According to PBEsol+DMFT, KIn2TiCl6 [R3] ([1-100] axis strained uniaxially by -3%) has a largest paramagnetic-state d-shell local moment at long times of 0.989 μ_B and a largest instantaneous d-electron local moment of 1.387 μ_B. According to r2SCAN meta-GGA, ferroelectric orthorhombic zirconium dioxide (biaxially strained by +3% in the (010) plane) has a CBM effective mass of 1.31 m_0. At the PBEsol+DMFT level, Fe6Pt5Ni [Immm] shows a largest paramagnetic-state d-shell local moment at long times of 2.504 μ_B and a largest instantaneous d-electron local moment of 2.763 μ_B. At the r2SCAN meta-GGA level, Sc2Ta2BC2 [P1] (lattice fixed to that of Sc2Mo2BC2) shows a N(E) within ~0.4 eV of E_F of 0.416 states/eV per atom. At the DFT-LDA level, ScMnSi [P4/nmm] shows a N(E) within ~0.2 eV of E_F of 1.009 states/eV per atom, a spin polarisation near the Fermi level of -13.13 %, a single-crystal elastic constant C11 of 111.0 GPa, a single-crystal elastic constant C12 of 116.9 GPa, a single-crystal elastic constant C13 of 98.43 GPa and a single-crystal elastic constant C33 of 224.8 GPa. According to PBEsol+DMFT, CaRhCoP2 [I-4m2] (at 4 GPa) has a theoretical electronic band gap of 0.00 eV. According to r2SCAN+rVV10, VSnSe3Te [C2/m] (lattice fixed to that of VPtSe3Te) has a total magnetic moment per atom of 0.26 μB/atom. According to HSE06 hybrid DFT, ZrSi5N8 [I-4] has a theoretical lowest direct bandgap of 4.729 eV. At the HSE06 hybrid DFT level, YbRuSe3 [Pnma] shows a theoretical electronic band gap of 0.00 eV. At the PET-OMat-S (machine-learned potential) level, CrPd2Ag [P4/mmm] shows a lowest q = 0 optical phonon frequency ν_opt (minus sign if imaginary) of 117.4 cm-1. At the r2SCAN meta-GGA level, CdTiN2 [I-42d] shows a mean atomic volume of 14.0 Å³ per atom. According to r2SCAN meta-GGA, C4H7BrINTe2 [Cc] (under 3 GPa pressure) has a harmonic mean of the directional hole effective masses of 2.363 m_0.